First-principles data

According to PBE0-D3(BJ), gaseous BiMe2(NHMe) has a shortest Bi-C distance (centre to ligand) of 2.243 Å, a longest Bi-C distance (centre to ligand) of 2.257 Å, a Bi-N distance (centre to ligand) of 2.146 Å, an intrinsic atomic orbital charge on the central Bi of 0.86 e and a Bader charge on the central Bi of 1.12 e.